{"formula": "elementary step CH3CH2I(ad) → C2H5(ad) + I(ad) on acac-modified Ru(0001) (ligand density 2.5 nm⁻²)", "case": "1.59 nm² cell, acac: acetylacetonate", "xc": "RPBE//rev-vdW-DF2", "reverse activation energy relative to the separately adsorbed products [eV]": 2.64}
{"formula": "the reaction RuCl4* + Si* → RuCl3* + SiCl* on Ru/Si-terminated CsCl-type RuSi(110) precovered with 14.4 Si per nm²", "case": "0.97 nm² cell", "xc": "rev-vdW-DF2", "remark": "this method missed its lab check on clean surfaces' barriers; the surface itself rearranges; the layer rearranges into a higher form than its reference, and a lower one may exist; an adsorbed state may be short-lived; only an estimate, as no saddle converged", "reverse activation energy relative to the separately adsorbed products [eV]": 4.60}